{"formula": "H2O/RuO2(110), clean surface", "case": "non-dissociative adsorption, θ = 0.85 nm⁻²", "xc": "RPBE", "remark": "the slab's magnetism is unchecked", "min. d(O–Ru), adsorbate O to surface Ru [Å]": 2.24}
{"formula": "near-interfacial V_O in an amorphous Al2O3/In3GaZn2O8 bilayer, both layers amorphous", "case": "0.4 Å into the amorphous Al2O3 from interface 1, total charge +2, reaction: H in the O vacancy + H on a nearby anion → the vacancy + H2", "xc": "DFT-r2SCAN", "remark": "one path at one site in one model; may include a change elsewhere in the stack; only H's modes are counted; not checked against measurements", "ΔZPE of the forward barrier for H [eV]": -0.140, "ΔZPE of the forward barrier for D [eV]": -0.099, "zero-point energy correction to the reverse barrier for hydrogen [eV]": -0.026, "zero-point shift of the backward barrier, ²H [eV]": -0.019, "ZPE(final state) − ZPE(initial state), H isotope [eV]": -0.114, "reaction ZPE change, products minus reactants, with D [eV]": -0.080}
{"formula": "amorphous multicomponent oxide with In, Ga and Zn cations in a mole ratio of 4:1:1", "case": "12 non-hydroxyl O atoms (those within 4 Å of the defect) at interstitial H (charge +1; as a hydroxyl; nearest metals Zn at 2.5 Å, In at 2.6 Å, Ga at 2.6 Å, In at 2.7 Å and In at 3.0 Å)", "xc": "DFT-r2SCAN", "remark": "not checked against measurements; a learned potential made the glass; without the cell's charged background, about 0.2 eV higher per unit of positive charge", "mean O 1s ΔBE (initial state, same atoms, defective minus defect-free) [eV]": -0.11}
{"formula": "dissociation of adsorbed CH2C(CH)CH2 into adsorbed CH2CCH2 and CH on the Si-terminated (112) surface of tetragonal WSi2", "xc": "harmonic transition-state theory on RPBE//rev-vdW-DF2", "remark": "the surface itself rearranges; the barrier may be too low, as DFT didn't follow the whole path", "log10 of the site-normalized backward rate constant in s⁻¹ at unit coverages, 300 °C": -0.4}